Calculated properties

r2SCAN run on rhombohedral FeLa2LiO6 (R-3) finished: bulk modulus B = 131 GPa
PBE run on Cr3SnN (Pm-3m) finished: net spin moment = 0.00 μB per atom
r2SCAN run on orthorhombic Ba2S4Si (Pnma) finished: clamped-ion permittivity ε∞ computed with the r2SCAN functional = 4.56
r2SCAN run on LuMn4Si2 (P42/mnm) finished: enthalpy of formation = -0.45 eV atom⁻¹
PBE run on monoclinic Si4Ta3U2 (P2_1/c) finished: net spin moment = 0.50 μB per atom
r2SCAN run on orthorhombic CsF6Pa (Cmme) finished: theoretical density = 5.02 g/cm3, crystal binding energy relative to isolated atoms = 5.44 eV atom⁻¹
HSE06 run on monoclinic Cr3Ga2O8 (C2/m) finished: enthalpy of formation = -2.12 eV atom⁻¹
HSE06 run on orthorhombic PaRbSe3 (Pnma) finished: calculated bandgap energy = 2.25 eV
PBE run on orthorhombic BaHo2NiO5 (Immm) finished: elastic shear modulus = 68 GPa, E-modulus = 175 GPa
r2SCAN run on cubic CuFeO6Sr2 (Fm-3m) finished: cell volume per atom = 11.2 Å^3/atom
r2SCAN run on cubic AuInLi2 (F-43m) finished: enthalpy of formation = -0.52 eV atom⁻¹
r²SCAN+rVV10 run on triclinic F3O3PTi (P-1) finished: theoretical density = 3.01 g/cm3, decomposition energy (negative if stable) = 15 meV/atom, crystal binding energy relative to isolated atoms = 5.53 eV atom⁻¹
r²SCAN+U run on B-site ordered inverse spinel Fe2NiO4 (P4_122) finished: maximum local magnetic moment = 3.94 μB, spontaneous magnetization = 0.32 T, ferromagnetic stabilization energy relative to the lowest competing magnetic order = -208 meV per magnetic atom; vs measured: Fe2NiO4 (inverse spinel, Fd-3m): ordered moment 4.86 μB (for Fe, tetrahedral A site, neutron diffraction); Fe2NiO4 (spinel, Fd-3m): saturation magnetisation 0.34 T (saturation)
r²SCAN+rVV10 run on tetragonal Al3As4Ga (I-42m) finished: net spin moment = 0.00 μB per atom
r²SCAN+rVV10 run on monoclinic CCe2N4 (C2/m), nonmagnetic calculation finished: cell volume per atom = 14.1 Å^3/atom
r2SCAN run on rhombohedral Be3N9Ta2Ti5 (R3m) finished: theoretical density = 7.28 g/cm3, crystal binding energy relative to isolated atoms = 6.54 eV atom⁻¹, N(EF) = 0.272 per eV per atom